r²SCAN0 gives Ba9Ca17O27Zn (P3m1, #156) a volumetric mass density of 4.71 g/cm³ and a formation energy ΔEcp relative to the most competing phases of 118 meV per atom.
r²SCAN+U predicts that Bi2MgO6 (P42/mnm, #136) has a volumetric mass density of 7.81 g/cm³.
r2SCAN meta-GGA gives AlCo2Sc6 (Immm, #71) (NM calculation) a volumetric mass density of 3.91 g/cm³, an atomisation energy per atom of 4.38 eV per atom and a Fermi-level density of states of 0.911 per eV per atom.
r2SCAN meta-GGA predicts that Ba2Zn3Ge5 (P-4m2) has a volumetric mass density of 6.24 g/cm³, a formation energy ΔEcp relative to the most competing phases of 60 meV per atom, an atomisation energy per atom of 3.16 eV per atom and a Fermi-level density of states of 0.23 per eV per atom.